Calculated properties

We ran r²SCAN+rVV10 on one Ir atom on free-standing graphene with a single C vacancy, at 2% biaxial tension (where it lands) and found that its Bader charge of Ir is 0.46 e, its site-projected moment of Ir (Hirshfeld scheme) is 0.44 μ_B, its total spin moment of the cell is 1 μ_B and its closest Ir–C distance is 1.88 angstrom. When the silicon impurity atom on the (100) facet of Cu in Fm-3m ((9 -1 1) vicinal slab, no reconstruction, steps ∥ [011], terraces 11.4 Å across, 1 Si/7.6 Å of step, Si-for-Cu substitution in the surface layer at mid-terrace) is calculated with PBEsol, the perpendicular distance d⊥ above the bulk-terminated terrace is -0.06 angstrom and the nearest Si–Cu separation is 2.42 angstrom. When pseudomorphic Mo/MgO(100) with a clean substrate surface (1-monolayer film) is calculated with r²SCAN+rVV10, the vacuum level relative to the Fermi level is 4.76 eV, the minimum first-layer–substrate O distance is 2.16 angstrom, the Bader atomic charge averaged over the first layer is -0.10 e, the top-layer spin magnetic moment per atom (Hirshfeld, absolute value) is 0.00 μ_B and the first moment of the top layer's d-projected DOS relative to EF is -0.16 eV. When an In atom (with a share of the trapped electrons; neighbours O at 2.19, 2.20, 2.23 and 2.24 Å; nearest metal In at 2.99 Å; 1.92 Å from the defect) at an O vacancy holding one H (charge -1; as H on metal; the missing O was bonded to 3 In; nearest metals In at 1.8 Å, In at 1.9 Å, In at 2.1 Å, Ga at 3.5 Å and In at 3.7 Å) in amorphous In-Ga-Zn-O (In:Ga:Zn = 3:1:1) is calculated with HSE06 ΔSCF on r²SCAN geometries (remark: not checked against measurements; a learned potential made the glass; it may ionize in a larger cell; metals trap two of the electrons, and in HSE06 such forms are almost never as stable as charge +1; without the cell's charged background, about 0.2 eV higher per unit of positive charge), the In 3d BE shift vs. mean In BE of the defect-free film is -0.55 eV. When the gas-phase protolysis Pt(acac)2 + CH3OH → Pt(CH3O)(acac) + Hacac (Hacac: acetylacetone (enol), acac: acetylacetonate) is calculated with collision-limit rate theory on r²SCAN-D4//ωB97X-D3(BJ) (remark: the same calculation in ωB97M-V missed its lab check on rates; no saddle was found, and the real rate may be far lower), the log10 of an upper limit on the rate constant (cm³ molecule⁻¹ s⁻¹) at 100 °C in the high-pressure limit is -34.0, the log10 of an upper limit on the rate constant (cm³ molecule⁻¹ s⁻¹) at 200 °C in the high-pressure limit is -28.2, the log10 of an upper limit on the rate constant (cm³ molecule⁻¹ s⁻¹) at 300 °C in the high-pressure limit is -24.3 and the log10 of an upper limit on the rate constant (cm³ molecule⁻¹ s⁻¹) at 400 °C in the high-pressure limit is -21.7. We ran PBEsol on Ta6Zn7 in R-3m (structure optimized with r2SCAN) and found that its ρλ along the a axis at constant λ is 33.2 ×10⁻¹⁶ Ω m², its ρ₀λ product along c (constant mean free path approximation) is 22.1 ×10⁻¹⁶ Ω m² and its resistivity-mean free path product ρλ in the constant-λ approximation (from the orientationally averaged conductivity) is 28.5 ×10⁻¹⁶ Ω m². When the gas-phase dissociative electron attachment e⁻ + Hdmpd → CH3C(CH)CH3⁻ + CH3CCH2 (parent molecule: 2,4-dimethyl-1,3-pentadiene) is calculated with r²SCAN-D4//ωB97X-D3(BJ) (remark: not checked against measurements), the thermochemical threshold at 0 K is 3.81 eV. When the gas-phase DEA reaction MoCl2(CO)2 + e⁻ → MoCl(CO)2 + Cl⁻ is calculated with B2GP-PLYP-D3(BJ)//ωB97X-D3(BJ) (remark: not checked against measurements; a ground state's spin is unsure), the thermochemical threshold at 0 K is 0.56 eV.